Simulation summary

Task: estimate the r2SCAN+rVV10 result for Mn on the Fe site (site 2 of 2) in Fe2SrP4O14 [P-1, no. 2] (1 in 4) (remark: not the ground state).
Answer: net spin moment of the cell 19 μB and largest spin moment on one atom 3.967 μB

Q: What does r2SCAN+rVV10 give for Ag substituting for Cu in CdCuF4 [I4/mcm] (1 in 4)?
A: The net spin moment of the cell is 2 μB and the largest spin moment on one atom is 0.774 μB.

Q: What does DFT (PBE) give for Co on the Ag site in chalcopyrite AlAgS2 (1 in 8)?
A: The net spin moment of the cell is 2 μB and the largest spin moment on one atom is 1.829 μB.

Q: What does DFT (PBE) give for a neutral Sb vacancy defect in ordered GaAs0.75Sb0.25 [R3m, no. 160] (32-atom cell) (remark: doubtful)?
A: The net spin moment of the cell is 0.472 μB and the largest spin moment on one atom is 0.050 μB.

Task: estimate the PBE+rVV10L result for N on the O site in scheelite-type ReNaO4 (6.25% N).
Answer: net spin moment of the cell 1.002 μB and largest spin moment on one atom 0.466 μB

Q: What does DFT (PBE) give for a neutral Si vacancy (site 9 of 11) in GeSi11 [P3m1] (36-atom cell) (remark: doubtful)?
A: The net spin moment of the cell is 0.123 μB and the largest spin moment on one atom is 0.011 μB.

Task: estimate the WC result for Nb substituting for Sn in Na6Sn2S7 [C2/c] (1 in 4).
Answer: net spin moment of the cell 0.978 μB and largest spin moment on one atom 0.415 μB

Q: What does DFT (LDA) give for Sb on the Sn site in Sn2TiSe6 [P-3m1, no. 164] (1 in 8) (remark: doubtful)?
A: The net spin moment of the cell is 0.397 μB and the largest spin moment on one atom is 0.034 μB.